Simulation summary

We ran rigid-ion Morse (force field) on ordered Ge$_{0.75}$Si$_{0.25}$O$_2$ [#65] and found that its atomic volume is 9 Å3/atom.
When MoN$_2$ [#194] is calculated with PET-OMat-S (machine-learned potential), the atomic volume is 10 Å3/atom.